Calculated properties

PBEsol predicts that NaAuC2N2 (R-3) has a mean electron effective mass of 0.20 m_e.

MACE-MPA-0 (machine-learned potential) gives C2HfSi (P63mc) (remark: doubtful: it relaxed to a cell whose proportions differ from the given one's by over 8%) a bulk modulus of 154 GPa.

PBE0 gives Hf3SnO8 (P-43m) a calculated band gap of 6.51 eV.

PET-OMAD-S+D3(BJ) (machine-learned potential) predicts that BaO6PbSn2 (Amm2) (ε_biax = -1% in the (001) plane) has an energy relative to the unstrained cell of 2.617 meV/atom and a mean in-plane stress, positive in tension of -3.150 GPa.

AM05 predicts that Ba3ZrTi2O9 (P4mm) (-1.2% biaxial strain in the (001) plane) has a calculated band gap of 1.79 eV.

LDA gives TiO2 (Fd-3m) a mean electron effective mass of 0.89 m_e. Experimentally, TiO2 (anatase, I41/amd) has an electron mass of 1 m_e (approximate).

r2SCAN+rVV10 predicts that HfNbTe6Zr (P3m1) has a density of states within about 0.2 eV of the Fermi level of 0.447 states/eV per atom.

LDA gives β-N4Si3 (P63/m) a calculated band gap of 4.07 eV. In the lab, N4Si3 (amorphous) shows a band gap of 5.0 eV (stoichiometric).

PBE gives Pb2ZrHfO6 (Pmm2) (-1.6% uniaxial strain along [001]) a volume of 14.6 Å³/atom.

MACE-MPA-0 (machine-learned potential) gives Al8Cu3Ir (C222) (ε_biax = +3% in the (001) plane) an energy relative to the unstrained cell of 15.58 meV/atom and a mean in-plane stress, positive in tension of 5.070 GPa.

PBEsol predicts that Pb2ZrTiO6 (Pmm2) (+1% biaxial strain in the (100) plane, other dimensions held) has an energy relative to the unstrained cell of 1.822 meV/atom and a mean in-plane stress, positive in tension of 2.406 GPa.

PET-OMat-S (machine-learned potential) predicts that Pd4Au3Ag2In3 (P-3m1) has a lowest optical phonon at the zone centre (negative if imaginary) of 29.30 cm⁻¹.